crystal & space group & functional & sizes of the largest moments within atomic spheres (Cu) [μB] & lab value \\
\hline
monoclinic copper(II) sulfate (CuSO$_4$) & P2$_1$/m & HSE06 & 0.74 & CuSO4 (Pnma): ordered moment = 0.83 μB (for Cu, 4.2 K) \\